First-principles data

| crystal | symmetry | case | functional | result |
|---|---|---|---|---|
| MgGeTe2 | P4/mmm | - | TPSSh | V/N 26.1 Å^3/atom |
| Cd3Zn3S2Se4 | P3m1 | - | PBEsol | calculated bandgap energy 0.79 eV |
| Hg3Zn3Se5Te | P3m1 | - | HSE06 | calculated bandgap energy 0.63 eV |
| PbZnSeTe | P3m1 | constrained to the PbCdSeTe lattice | HSE06@PBE | calculated bandgap energy 1.21 eV |